Simulation summary

With r²SCAN, we obtain for the 15 O atoms (those within 4 Å of the defect) at an O vacancy holding one H (charge +1; as H on metal; the missing O was bonded to 3 In and 1 Ga; nearest metals In at 2.2 Å, In at 2.2 Å, In at 2.2 Å, Ga at 2.3 Å and Ga at 4.0 Å) in amorphous In-Ga oxide (In:Ga = 2:1) (remark: not checked against measurements; a learned potential made the glass; without the cell's charged background, about 0.2 eV higher per unit of positive charge) a site-averaged initial-state O 1s CLBE shift relative to the same sites without the defect of 0.16 eV.

Calculations on the 11 non-hydroxyl O atoms (those within 4 Å of the defect) at interstitial H (charge +1; as a hydroxyl; nearest metals In at 2.6 Å, In at 2.6 Å, In at 2.6 Å, In at 2.8 Å and Zn at 2.8 Å) in amorphous In-Zn oxide (In:Zn = 5:1) with r²SCAN (remark: not checked against measurements; a learned potential made the glass; includes a lasting rearrangement of the glass; without the cell's charged background, about 0.2 eV higher per unit of positive charge) yield a site-averaged initial-state O 1s CLBE shift relative to the same sites without the defect of -0.06 eV.

With r²SCAN, we obtain for the 10 O atoms (those within 4 Å of the defect) at interstitial H (charge -1; as H on metal; nearest metals Zn at 1.6 Å, Ga at 2.9 Å, Zn at 3.0 Å, Zn at 3.2 Å and Ga at 3.4 Å) in a-Ga-Zn-O (cation ratio Ga:Zn = 1:2) (remark: not checked against measurements; a learned potential made the glass; usually not the lowest form at this charge; without the cell's charged background, about 0.2 eV higher per unit of positive charge) a site-averaged initial-state O 1s CLBE shift relative to the same sites without the defect of -0.20 eV.

With r²SCAN, we obtain for the 10 O atoms (those within 4 Å of the defect) at an O vacancy (charge +2; the missing O was bonded to 1 In, 1 Ga and 1 Zn; nearest metals In at 2.2 Å, Ga at 2.3 Å, Zn at 2.4 Å, Zn at 3.2 Å and Zn at 3.3 Å) in amorphous oxide with a metal composition of In:Ga:Zn = 1:1:2 (remark: not checked against measurements; a learned potential made the glass; without the cell's charged background, about 0.2 eV higher per unit of positive charge) a site-averaged initial-state O 1s CLBE shift relative to the same sites without the defect of 0.32 eV.

With r²SCAN, we obtain for the 18 non-hydroxyl O atoms (those within 4 Å of the defect) at an O vacancy holding two H (charge +2; as one H on metal and a hydroxyl; the missing O was bonded to 3 In and 1 Ga; nearest metals In at 2.0 Å, In at 2.2 Å, Ga at 2.4 Å, In at 2.8 Å and In at 3.8 Å) in amorphous In-Ga oxide (In:Ga = 1:1) (remark: not checked against measurements; a learned potential made the glass; without the cell's charged background, about 0.2 eV higher per unit of positive charge) a site-averaged initial-state O 1s CLBE shift relative to the same sites without the defect of 0.17 eV.

With r²SCAN, we obtain for the 13 O atoms (those within 4 Å of the defect) at an O vacancy holding one H (charge -1; as H on metal; the missing O was bonded to 1 In and 3 Zn; nearest metals Zn at 2.0 Å, Zn at 2.2 Å, In at 2.2 Å, Zn at 2.4 Å and Zn at 3.2 Å) in amorphous oxide with a metal composition of In:Ga:Zn = 2:1:3 (remark: not checked against measurements; a learned potential made the glass; it may ionize in a larger cell; metals trap two of the electrons, and in HSE06 such forms are almost never as stable as charge +1; without the cell's charged background, about 0.2 eV higher per unit of positive charge) a site-averaged initial-state O 1s CLBE shift relative to the same sites without the defect of 0.12 eV.

With r²SCAN, we obtain for the 11 O atoms (those within 4 Å of the defect) at an O vacancy (charge +2; the missing O was bonded to 2 In and 1 Ga; nearest metals Ga at 2.2 Å, In at 2.3 Å, In at 2.4 Å, Zn at 3.0 Å and In at 3.0 Å) in amorphous In-Ga-Zn oxide (In:Ga:Zn = 4:1:1) (remark: not checked against measurements; a learned potential made the glass; includes a lasting rearrangement of the glass; without the cell's charged background, about 0.2 eV higher per unit of positive charge) a site-averaged initial-state O 1s CLBE shift relative to the same sites without the defect of 0.14 eV.

Calculations on the 13 O atoms (those within 4 Å of the defect) at an O vacancy (charge +2; the missing O was bonded to 2 In and 1 Ga; nearest metals Ga at 2.1 Å, In at 2.4 Å, In at 2.4 Å, Zn at 2.9 Å and In at 3.5 Å) in amorphous oxide with a metal composition of In:Ga:Zn = 10:1:1 with r²SCAN (remark: not checked against measurements; a learned potential made the glass; without the cell's charged background, about 0.2 eV higher per unit of positive charge) yield a site-averaged initial-state O 1s CLBE shift relative to the same sites without the defect of 0.08 eV.

Calculations on the 12 non-hydroxyl O atoms (those within 4 Å of the defect) at interstitial H (charge +1; as a hydroxyl; nearest metals Ga at 2.5 Å, In at 2.6 Å, In at 2.6 Å, In at 2.9 Å and In at 3.1 Å) in amorphous oxide with a metal composition of In:Ga:Zn = 5:1:3 with r²SCAN (remark: not checked against measurements; a learned potential made the glass; without the cell's charged background, about 0.2 eV higher per unit of positive charge) yield a site-averaged initial-state O 1s CLBE shift relative to the same sites without the defect of 0.15 eV.

With r²SCAN, we obtain for the 12 O atoms (those within 4 Å of the defect) at interstitial H (charge -1; as H on metal; nearest metals In at 1.8 Å, In at 2.0 Å, In at 3.1 Å, In at 3.2 Å and In at 3.2 Å) in amorphous In2O3 (remark: not checked against measurements; a learned potential made the glass; usually not the lowest form at this charge; without the cell's charged background, about 0.2 eV higher per unit of positive charge) a site-averaged initial-state O 1s CLBE shift relative to the same sites without the defect of -0.18 eV.

Calculations on the 17 O atoms (those within 4 Å of the defect) at an O vacancy with one H 2.9 Å away (charge -1; as H on metal; the missing O was bonded to 4 Zn; the metals nearest to the vacant site are Zn at 1.1 Å, Zn at 1.6 Å, Zn at 2.2 Å, Zn at 3.2 Å and Zn at 3.3 Å) in amorphous oxide with a metal composition of In:Ga:Zn = 1:1:4 with r²SCAN (remark: not checked against measurements; a learned potential made the glass; metals trap two of the electrons, and in HSE06 such forms are almost never as stable as charge +1; includes a lasting rearrangement of the glass; without the cell's charged background, about 0.2 eV higher per unit of positive charge) yield a site-averaged initial-state O 1s CLBE shift relative to the same sites without the defect of -0.03 eV.

Calculations on the 12 O atoms (those within 4 Å of the defect) at an O vacancy (charge 0; the missing O was bonded to 1 In and 2 Ga; nearest metals Ga at 1.6 Å, In at 1.7 Å, Ga at 1.9 Å, Ga at 3.0 Å and Ga at 3.4 Å) in a-In-Ga-O (cation ratio In:Ga = 1:2) with r²SCAN (remark: not checked against measurements; a learned potential made the glass) yield a site-averaged initial-state O 1s CLBE shift relative to the same sites without the defect of 0.14 eV.

With r²SCAN, we obtain for the 102 O atoms in amorphous In-Ga-Zn oxide (In:Ga:Zn = 1:4:1) (defect-free, quenched sample 3) (remark: not checked against measurements; a learned potential made the glass) a mean O 1s core-level binding-energy shift in the initial-state approximation for the 17 sites coordinated by 2 Ga and 1 Zn, referenced to the mean of all O sites of 0.03 eV, a mean O 1s core-level binding-energy shift in the initial-state approximation for the 23 sites bonded to 3 Ga, with respect to the mean of all O sites of 0.05 eV, a mean O 1s core-level binding-energy shift in the initial-state approximation for the 3 sites coordinated by 3 Ga and 1 Zn, referenced to the mean of all O sites of 0.31 eV, a mean O 1s core-level binding-energy shift in the initial-state approximation for the 3 sites coordinated by 1 Ga and 2 Zn, referenced to the mean of all O sites of -0.27 eV, a mean O 1s core-level binding-energy shift in the initial-state approximation for the 5 sites coordinated by 2 In and 1 Ga, referenced to the mean of all O sites of -0.21 eV and a mean O 1s core-level binding-energy shift in the initial-state approximation for the 3 sites coordinated by 2 In and 2 Ga, referenced to the mean of all O sites of -0.04 eV.

With r²SCAN, we obtain for the 12 O atoms (those within 4 Å of the defect) at an O vacancy (charge 0; the missing O was bonded to 1 In and 2 Ga; nearest metals Ga at 1.6 Å, In at 1.7 Å, Ga at 2.8 Å, Ga at 3.2 Å and Ga at 3.6 Å) in amorphous oxide with a metal composition of In:Ga:Zn = 2:3:1 (remark: not checked against measurements; a learned potential made the glass; includes a lasting rearrangement of the glass) a site-averaged initial-state O 1s CLBE shift relative to the same sites without the defect of -0.02 eV.

Calculations on the 13 O atoms (those within 4 Å of the defect) at an O vacancy (charge 0; the missing O was bonded to 3 In; nearest metals In at 1.6 Å, In at 2.2 Å, In at 2.6 Å, In at 2.8 Å and Ga at 3.0 Å) in amorphous In-Ga oxide (In:Ga = 3:1) with r²SCAN (remark: not checked against measurements; a learned potential made the glass) yield a site-averaged initial-state O 1s CLBE shift relative to the same sites without the defect of 0.04 eV.

Calculations on the 14 non-hydroxyl O atoms (those within 4 Å of the defect) at interstitial H (charge +1; as a hydroxyl; nearest metals Zn at 2.3 Å, Ga at 2.4 Å, Zn at 2.8 Å, Ga at 3.0 Å and Ga at 3.1 Å) in a-Ga-Zn-O (cation ratio Ga:Zn = 2:1) with r²SCAN (remark: not checked against measurements; a learned potential made the glass; without the cell's charged background, about 0.2 eV higher per unit of positive charge) yield a site-averaged initial-state O 1s CLBE shift relative to the same sites without the defect of 0.06 eV.